monoclinic VAs2 [C2/m, no. 12] / r2SCAN / bulk modulus K 129 GPa
KMgAs [P63/mmc] / HSEsol / total magnetic moment per atom 0.00 μB/atom
trigonal Sr5Pb2S2I10 [P3m1, no. 156] / r2SCAN+rVV10 / heat of formation -1.64 eV atom⁻¹
tetragonal UCuAs2 [P4/nmm, no. 129] / r2SCAN / ρ_calc 9.76 g/cm^3 / energy relative to competing phases -43 meV/atom / atomization energy per atom 4.48 eV atom⁻¹ / DOS at the Fermi level 0.42 per eV per atom; vs lab value: density 10.04 g/cm³ (tetragonal)